DFT results

[a collision-limit estimate on r²SCAN-D4//PBE0-D3(BJ)] the gas-phase reaction GaH3(AsH3) → GaH3 + AsH3 (remark: not checked against measurements): upper-bound log10 k(p→∞) at 200 °C, with k in s⁻¹ = 11.3, upper-bound log10 k(p→∞) at 300 °C, with k in s⁻¹ = 12.0, upper-bound log10 k(p→∞) at 400 °C, with k in s⁻¹ = 12.5
[a collision-limit estimate on r²SCAN-D4//PBE0-D3(BJ)] the gas-phase reaction Ga(OH) → Ga + OH (remark: not checked against measurements): upper-bound log10 k(p→∞) at 200 °C, with k in s⁻¹ = -34.1, upper-bound log10 k(p→∞) at 300 °C, with k in s⁻¹ = -25.5, upper-bound log10 k(p→∞) at 400 °C, with k in s⁻¹ = -19.4